DFT results

r²SCAN gives an O atom (bonded to 3 Ga at 1.84 to 1.91 Å) in amorphous gallium-zinc oxide (5:1 Ga:Zn) (pristine, quenched model 8) (remark: such values missed their lab check; a learned potential made the glass) an oxygen-17 quadrupolar coupling C_Q of 4.24 MHz and an asymmetry parameter η of the electric field gradient tensor of 0.48.
LAK on r2SCAN geometries gives an O atom (bonded to 2 In and 2 Zn; 2.43 Å from the defect) at interstitial H (charge -1; as H on metal; nearest metals Zn at 1.6 Å, In at 1.8 Å, Zn at 2.4 Å, Zn at 2.9 Å and Zn at 3.1 Å) in amorphous indium-zinc oxide (1:2 In:Zn) (remark: such values missed their lab check; a learned potential made the glass; usually not the lowest form at this charge) an oxygen-17 quadrupolar coupling C_Q of -2.51 MHz.
r²SCAN gives an O atom (bonded to 4 In; 2.99 Å from the defect) at an O vacancy (charge 0; the missing O was bonded to 4 In; nearest metals In at 2.0 Å, In at 2.1 Å, In at 2.3 Å, In at 2.8 Å and In at 3.4 Å) in amorphous In$_2$O$_3$ (a-In$_2$O$_3$) (remark: such values missed their lab check; a learned potential made the glass; the structure isn't a minimum in HSE06; it may ionize in a larger cell) an oxygen-17 quadrupolar coupling C_Q of -2.44 MHz and an asymmetry parameter η of the electric field gradient tensor of 0.41.
HSE06 on r2SCAN geometries predicts that an O atom (bonded to 3 In and 1 Ga at 1.88 to 2.56 Å) in amorphous indium-gallium oxide (1:1 In:Ga) (pristine, quenched model 7) (remark: such values missed their lab check; a learned potential made the glass) has an oxygen-17 quadrupolar coupling C_Q of 3.82 MHz.
HSE06 on r2SCAN geometries gives an O atom (bonded to 3 Ga; 3.53 Å from the defect) at interstitial H (charge +1; as a hydroxyl; nearest metals Ga at 2.4 Å, Ga at 2.7 Å, Ga at 3.1 Å, Ga at 3.3 Å and Ga at 3.3 Å) in amorphous Ga$_2$O$_3$ (a-Ga$_2$O$_3$) (remark: such values missed their lab check; a learned potential made the glass) an oxygen-17 quadrupolar coupling C_Q of 6.55 MHz.
LAK on r2SCAN geometries gives an O atom (bonded to 3 In and 1 Ga; 3.07 Å from the defect) at an O vacancy holding two H (charge 0; as two H on metals; the missing O was bonded to 3 Ga; nearest metals Ga at 2.0 Å, Ga at 2.1 Å, Ga at 2.5 Å, Ga at 3.4 Å and In at 3.5 Å) in amorphous indium-gallium oxide (1:5 In:Ga) (remark: such values missed their lab check; a learned potential made the glass) an oxygen-17 quadrupolar coupling C_Q of -2.66 MHz.
r²SCAN predicts that an O atom (bonded to 2 Ga and 2 Zn; 3.75 Å from the defect) at interstitial H (charge +1; as a hydroxyl; nearest metals Ga at 2.3 Å, Zn at 2.4 Å, Zn at 2.5 Å, Ga at 2.7 Å and Ga at 2.8 Å) in amorphous Ga-Zn oxide (Ga:Zn = 1:1) (remark: such values missed their lab check; a learned potential made the glass; the sign means little, as η is near 1) has an oxygen-17 quadrupolar coupling C_Q of -3.61 MHz and an asymmetry parameter η of the electric field gradient tensor of 0.96.
LAK on r2SCAN geometries gives an O atom (bonded to 1 Ga and 2 Zn; 3.84 Å from the defect) at an O vacancy (charge 0; the missing O was bonded to 4 Zn; nearest metals Zn at 1.7 Å, Zn at 1.8 Å, Zn at 2.0 Å, Zn at 3.1 Å and Zn at 3.3 Å) in amorphous Ga-Zn oxide (Ga:Zn = 1:2) (remark: such values missed their lab check; a learned potential made the glass) an oxygen-17 quadrupolar coupling C_Q of 4.47 MHz.
HSE06 on r2SCAN geometries predicts that an O atom (bonded to 4 In; 3.61 Å from the defect) at an O vacancy holding one H (charge +1; as H on metal; the missing O was bonded to 3 In; nearest metals In at 2.1 Å, In at 2.3 Å, In at 2.5 Å, In at 3.1 Å and In at 3.2 Å) in amorphous In-Ga-Zn oxide (In:Ga:Zn = 4:1:1) (remark: such values missed their lab check; a learned potential made the glass) has an oxygen-17 quadrupolar coupling C_Q of -2.57 MHz.
r²SCAN predicts that an O atom (bonded to 3 Ga at 1.85 to 1.91 Å) in amorphous mixed oxide of indium, gallium and zinc in the atomic proportions 2:3:1 (pristine, quenched model 5) (remark: such values missed their lab check; a learned potential made the glass) has an oxygen-17 quadrupolar coupling C_Q of 4.86 MHz and an asymmetry parameter η of the electric field gradient tensor of 0.54.
LAK on r2SCAN geometries gives an O atom (bonded to 2 Ga; 2.85 Å from the defect) at an O vacancy holding one H (charge -1; as H on metal; the missing O was bonded to 3 Ga; nearest metals Ga at 1.7 Å, Ga at 1.7 Å, Ga at 1.7 Å, Ga at 3.5 Å and Ga at 3.7 Å) in amorphous mixed oxide of indium, gallium and zinc in the atomic proportions 1:4:1 (remark: such values missed their lab check; a learned potential made the glass; metals trap two of the electrons, and in HSE06 such forms are almost never as stable as charge +1) an oxygen-17 quadrupolar coupling C_Q of -5.49 MHz.
HSE06 on r2SCAN geometries gives an O atom (bonded to 2 In, 1 Ga and 1 Zn at 1.90 to 2.28 Å) (the higher in coupling of 2 such) in amorphous mixed oxide of indium, gallium and zinc in the atomic proportions 3:2:1 (pristine, quenched model 5) (remark: such values missed their lab check; a learned potential made the glass) an oxygen-17 quadrupolar coupling C_Q of -2.88 MHz.
LAK on r2SCAN geometries gives an O atom (neighbours Ga at 1.80 Å (which has 4 O), Ga at 1.89 Å (3 O), Zn at 1.93 Å (4 O); 2.68 Å from the defect) at interstitial H (charge -1; as H on metal; nearest metals Ga at 1.6 Å, Ga at 3.3 Å, Ga at 3.4 Å, Ga at 3.5 Å and Ga at 3.5 Å) in amorphous gallium-zinc oxide (2:1 Ga:Zn) (remark: such values missed their lab check; a learned potential made the glass; usually not the lowest form at this charge) an oxygen-17 quadrupolar coupling C_Q of 5.39 MHz and an asymmetry parameter η of the electric field gradient tensor of 0.39.
HSE06 on r2SCAN geometries gives an O atom (bonded to 4 Zn; 3.33 Å from the defect) at an O vacancy (charge +2; the missing O was bonded to 1 Ga and 3 Zn; nearest metals Zn at 2.3 Å, Zn at 2.4 Å, Zn at 2.6 Å, Ga at 3.0 Å and Zn at 3.4 Å) in amorphous mixed oxide of indium, gallium and zinc in the atomic proportions 2:1:3 (remark: such values missed their lab check; a learned potential made the glass) an oxygen-17 quadrupolar coupling C_Q of 4.06 MHz.
HSE06 on r2SCAN geometries gives an O atom (bonded to 2 In and 1 Zn; 3.46 Å from the defect) at interstitial H (charge -1; as a hydroxyl; nearest metals In at 2.5 Å, Zn at 2.5 Å, Zn at 2.6 Å, Zn at 2.6 Å and Zn at 2.7 Å) in amorphous In-Zn oxide (In:Zn = 1:3) (remark: such values missed their lab check; a learned potential made the glass; it may ionize in a larger cell; metals trap two of the electrons, and in HSE06 such forms are almost never as stable as charge +1; includes a lasting rearrangement of the glass) an oxygen-17 quadrupolar coupling C_Q of 4.89 MHz.
r²SCAN predicts that an O atom (bonded to 2 In and 2 Ga at 1.86 to 2.19 Å) in amorphous In-Ga oxide (In:Ga = 1:2) (defect-free, quenched sample 7) (remark: such values missed their lab check; a learned potential made the glass) has an oxygen-17 quadrupolar coupling C_Q of -1.53 MHz and an asymmetry parameter η of the electric field gradient tensor of 0.46.
LAK on r2SCAN geometries predicts that an O atom (bonded to 2 Ga and 2 Zn; to 2 Ga and 1 Zn without the defect; 3.27 Å from the defect) at an O vacancy (charge 0; the missing O was bonded to 2 Ga and 2 Zn; nearest metals Ga at 1.5 Å, Ga at 1.6 Å, Zn at 2.5 Å, Zn at 2.8 Å and Zn at 3.3 Å) in amorphous mixed oxide of indium, gallium and zinc in the atomic proportions 1:1:4 (remark: such values missed their lab check; a learned potential made the glass; includes a lasting rearrangement of the glass) has an oxygen-17 quadrupolar coupling C_Q of 3.81 MHz.
r²SCAN gives an O atom (bonded to 3 In and 1 Zn; 2.89 Å from the defect) at an O vacancy with one H 4.4 Å away (charge -1; as H on metal; the missing O was bonded to 3 In; the metals nearest to the vacant site are In at 1.5 Å, In at 2.2 Å, Ga at 2.5 Å, In at 2.7 Å and In at 3.5 Å) in amorphous mixed oxide of indium, gallium and zinc in the atomic proportions 3:1:2 (remark: such values missed their lab check; a learned potential made the glass; it may ionize in a larger cell; metals trap two of the electrons, and in HSE06 such forms are almost never as stable as charge +1; includes a lasting rearrangement of the glass) an oxygen-17 quadrupolar coupling C_Q of 1.93 MHz and an asymmetry parameter η of the electric field gradient tensor of 0.58.
HSE06 on r2SCAN geometries gives an O atom (bonded to 3 In and 1 Zn at 2.12 to 2.35 Å) in amorphous indium-zinc oxide (5:1 In:Zn) (pristine, quenched model 4) (remark: such values missed their lab check; a learned potential made the glass) an oxygen-17 quadrupolar coupling C_Q of -3.48 MHz.
HSE06 on r2SCAN geometries gives an O atom (bonded to 2 Ga and 1 Zn; 3.30 Å from the defect) at an O vacancy holding one H (charge -1; as H on metal; the missing O was bonded to 1 In, 1 Ga and 1 Zn; nearest metals Ga at 1.8 Å, Zn at 2.5 Å, In at 2.6 Å, Zn at 3.0 Å and In at 3.5 Å) in amorphous In-Ga-Zn oxide (In:Ga:Zn = 4:2:3) (remark: such values missed their lab check; a learned potential made the glass; it may ionize in a larger cell; metals trap two of the electrons, and in HSE06 such forms are almost never as stable as charge +1) an oxygen-17 quadrupolar coupling C_Q of 4.69 MHz.
HSE06 on r2SCAN geometries gives an O atom (of a hydroxyl; neighbours Ga at 1.88 Å (which has 4 O), Zn at 2.00 Å (3 O); H at 0.983 Å; 0.98 Å from the defect) at two interstitial H from a split H2 (charge 0; as one H on metal and a hydroxyl; the metals nearest to either H are Zn at 1.7 Å, Zn at 1.7 Å, Zn at 2.3 Å, Ga at 2.4 Å and Ga at 2.6 Å) in underdense amorphous InGaZnO$_4$ of density 5.53 g/cm³ (remark: such values missed their lab check; a learned potential made the glass; the sign means little, as η is near 1) an oxygen-17 quadrupolar coupling C_Q of -4.53 MHz and an asymmetry parameter η of the electric field gradient tensor of 0.94.
LAK on r2SCAN geometries gives an O atom (bonded to 3 In; 2.75 Å from the defect) at interstitial H (charge -1; as a hydroxyl; nearest metals Ga at 2.5 Å, In at 2.6 Å, In at 2.7 Å, Ga at 2.8 Å and In at 3.5 Å) in amorphous In-Ga oxide (In:Ga = 2:1) (remark: such values missed their lab check; a learned potential made the glass; it may ionize in a larger cell; metals trap two of the electrons, and in HSE06 such forms are almost never as stable as charge +1) an oxygen-17 quadrupolar coupling C_Q of 3.88 MHz.
r²SCAN predicts that an O atom (bonded to 4 Zn; 3.08 Å from the defect) at an O vacancy holding one H (charge +1; as H on metal; the missing O was bonded to 1 Ga and 2 Zn; nearest metals Zn at 1.7 Å, Zn at 1.9 Å, Ga at 2.4 Å, Zn at 2.8 Å and Zn at 2.8 Å) in amorphous gallium-zinc oxide (1:5 Ga:Zn) (remark: such values missed their lab check; a learned potential made the glass) has an oxygen-17 quadrupolar coupling C_Q of -1.66 MHz and an asymmetry parameter η of the electric field gradient tensor of 0.75.
r²SCAN gives an O atom (bonded to 3 In and 1 Zn at 1.94 to 2.55 Å) in amorphous indium-zinc oxide (1:5 In:Zn) (pristine, quenched model 3) (remark: such values missed their lab check; a learned potential made the glass) an oxygen-17 quadrupolar coupling C_Q of 3.18 MHz and an asymmetry parameter η of the electric field gradient tensor of 0.34.
HSE06 on r2SCAN geometries gives an O atom (bonded to 2 In and 2 Zn; 3.68 Å from the defect) at an O vacancy (charge +2; the missing O was bonded to 1 In and 3 Zn; nearest metals In at 1.9 Å, Zn at 2.2 Å, Zn at 2.6 Å, Zn at 3.0 Å and Zn at 3.3 Å) in amorphous indium-zinc oxide (1:1 In:Zn) (remark: such values missed their lab check; a learned potential made the glass; includes a lasting rearrangement of the glass) an oxygen-17 quadrupolar coupling C_Q of -1.61 MHz.
HSE06 on r2SCAN geometries gives an O atom (bonded to 1 In and 2 Ga; to 2 In and 2 Ga without the defect; 3.65 Å from the defect) at an O vacancy holding two H (charge +2; as one H on metal and a hydroxyl; the missing O was bonded to 3 In and 1 Ga; nearest metals Ga at 2.0 Å, In at 2.1 Å, In at 2.2 Å, In at 2.4 Å and In at 3.6 Å) in amorphous indium-gallium oxide (3:1 In:Ga) (remark: such values missed their lab check; a learned potential made the glass; the sign means little, as η is near 1) an oxygen-17 quadrupolar coupling C_Q of 4.52 MHz.
r²SCAN predicts that an O atom (bonded to 1 In, 2 Ga and 1 Zn at 2.00 to 2.19 Å) in amorphous In-Ga-Zn oxide (In:Ga:Zn = 1:2:1) (defect-free, quenched sample 5) (remark: such values missed their lab check; a learned potential made the glass) has an oxygen-17 quadrupolar coupling C_Q of -1.61 MHz and an asymmetry parameter η of the electric field gradient tensor of 0.58.
r²SCAN predicts that an O atom (bonded to 2 In, 1 Ga and 1 Zn; 3.80 Å from the defect) at an O vacancy with one H 2.9 Å away (charge -1; as H on metal; the missing O was bonded to 2 Ga and 1 Zn; the metals nearest to the vacant site are In at 2.1 Å, In at 2.1 Å, Zn at 2.2 Å, Zn at 3.3 Å and Ga at 3.4 Å) in amorphous mixed oxide of indium, gallium and zinc in the atomic proportions 2:1:2 (remark: such values missed their lab check; a learned potential made the glass; it may ionize in a larger cell; metals trap two of the electrons, and in HSE06 such forms are almost never as stable as charge +1; includes a lasting rearrangement of the glass) has an oxygen-17 quadrupolar coupling C_Q of -1.17 MHz and an asymmetry parameter η of the electric field gradient tensor of 0.62.
r²SCAN gives an O atom (bonded to 3 In and 1 Zn at 1.96 to 2.37 Å) in amorphous indium-zinc oxide (2:1 In:Zn) (pristine, quenched model 6) (remark: such values missed their lab check; a learned potential made the glass) an oxygen-17 quadrupolar coupling C_Q of 4.03 MHz and an asymmetry parameter η of the electric field gradient tensor of 0.21.
HSE06 on r2SCAN geometries gives an O atom (bonded to 2 Ga and 2 Zn; 3.03 Å from the defect) at an O vacancy (charge 0; the missing O was bonded to 2 Ga and 2 Zn; nearest metals Ga at 1.5 Å, Zn at 1.6 Å, Zn at 2.3 Å, Ga at 2.7 Å and Ga at 3.5 Å) in amorphous mixed oxide of indium, gallium and zinc in the atomic proportions 1:3:6 (remark: such values missed their lab check; a learned potential made the glass) an oxygen-17 quadrupolar coupling C_Q of -2.58 MHz.
r²SCAN gives an O atom (bonded to 2 Ga and 1 Zn; 3.18 Å from the defect) at an O vacancy holding one H (charge +1; as H on metal; the missing O was bonded to 2 Ga and 1 Zn; nearest metals Ga at 1.7 Å, Zn at 2.1 Å, Ga at 2.4 Å, Zn at 3.5 Å and Zn at 3.6 Å) in amorphous In-Ga-Zn oxide (In:Ga:Zn = 1:1:2) (remark: such values missed their lab check; a learned potential made the glass) an oxygen-17 quadrupolar coupling C_Q of 5.44 MHz and an asymmetry parameter η of the electric field gradient tensor of 0.54.
r²SCAN predicts that an O atom (bonded to 2 In and 2 Zn at 1.99 to 2.27 Å) in amorphous mixed oxide of indium, gallium and zinc in the atomic proportions 5:1:6 (pristine, quenched model 7) (remark: such values missed their lab check; a learned potential made the glass) has an oxygen-17 quadrupolar coupling C_Q of -2.98 MHz and an asymmetry parameter η of the electric field gradient tensor of 0.81.